Computed values

CuAg3Li3F8 (C2/m, #12) was studied in r²SCAN, where its CBM effective mass equals 20.00 mₑ.